MoCrC2 (P63/mmc, hexagonal), point defect Co_Cr, 25% Co-doped by LDA → density of states within about 0.4 eV of the Fermi energy 0.594 states/eV per atom
Mg10LaPd2 (P-1, triclinic), point defect V_Mg^0 (10-fold site), 26 atoms per supercell by r2SCAN → density of states within about 0.4 eV of the Fermi energy 0.519 states/eV per atom
Ba3Nb4O12 (Im-3m), neutral Ba-on-Nb antisite, 38-atom cell by r2SCAN-L → density of states within about 0.4 eV of the Fermi energy 0.082 states/eV per atom
La2AgAuSi2 (C2/m, monoclinic) by r2SCAN+D3(BJ)+SOC → density of states within about 0.4 eV of the Fermi energy 0.452 states/eV per atom
IrPtGe (F-43m, cubic) by vdW-DF3-opt1 → density of states within about 0.4 eV of the Fermi energy 0.340 states/eV per atom
1T-VSe2 by rVV10 → density of states within about 0.4 eV of the Fermi energy 0.710 states/eV per atom, electron spin polarization in an energy window around E_F 27.02 %, highest spin moment of any atom 0.832 μ_B
Pt3Bi4Te2 (P31m, trigonal), point defect Br_Te, substitution level 1/6 by LDA → density of states within about 0.4 eV of the Fermi energy 0.457 states/eV per atom
TaWV2S8 (P3m1, trigonal) by rev-vdW-DF2 → density of states within about 0.4 eV of the Fermi energy 0.438 states/eV per atom, electron spin polarization in an energy window around E_F -13.59 %, highest spin moment of any atom 0.777 μ_B
CaIr2SiGe (I4mm, tetragonal) by r2SCAN → density of states within about 0.4 eV of the Fermi energy 0.278 states/eV per atom
VNiP (P-62m, hexagonal), point defect v_V^0, 27 atoms per supercell by HISS → density of states within about 0.4 eV of the Fermi energy 0.350 states/eV per atom
AuSn3Sb2 (I4/mmm) by r2SCAN → density of states within about 0.4 eV of the Fermi energy 0.426 states/eV per atom
ordered Hf0.5Zr0.5Cu3 (Pmm2, orthorhombic), point defect Au_Cu (site 3 of 4), substitution level 1/24 by r2SCAN+rVV10 → density of states within about 0.4 eV of the Fermi energy 0.445 states/eV per atom
Ti3Rh2NiGaAl2 (Amm2, orthorhombic), point defect V_Rh^0, 27 atoms per supercell by SG4 → density of states within about 0.4 eV of the Fermi energy 0.695 states/eV per atom
W2Cu3Pt9Ni2 (Fmm2) by r2SCAN → density of states within about 0.4 eV of the Fermi energy 0.718 states/eV per atom
MgPt2Ga (P4/mmm), Ni substituting for Pt, 1 in 16 by HSE06 → density of states within about 0.4 eV of the Fermi energy 0.200 states/eV per atom
AgPdAuSn4 (P2/m, monoclinic) by r2SCAN+SOC → density of states within about 0.4 eV of the Fermi energy 0.364 states/eV per atom